Calculated properties

Q: What does DFT (PBEsol) give for Ca3PbS4 (P4/mmm)?
A: The mean electron effective mass is 0.18 electron masses.

Q: What does HSE06+BSE give for monoclinic B$_2$BaMgO$_5$ (C2) ((100)-plane biaxial strain: -1%)?
A: The binding energy of the lowest direct exciton is 0.891 eV, the energy of the lowest bright exciton is 5.548 eV and the refractive index at 589 nm with excitons is 1.750.